| Crystal | System | Functional | Remark | Distance from the Si atom to its nearest neighbour, B (charge +2) [Å] | Displacement of the Si atom from the lattice site (charge +2) [Å] | Distance from the Si atom to its nearest neighbour, B (charge +1) [Å] | Displacement of the Si atom from the lattice site (charge +1) [Å] | Distance from the Si atom to its nearest neighbour, B (charge 0) [Å] | Displacement of the Si atom from the lattice site (charge 0) [Å] |
|---|---|---|---|---|---|---|---|---|---|
| c-BN | Si-for-N substitution | hybrid DFT (HSE06) | this charge state isn't settled | 1.88 | 0.00 | 1.81 | 0.04 | 1.79 | 0.05 |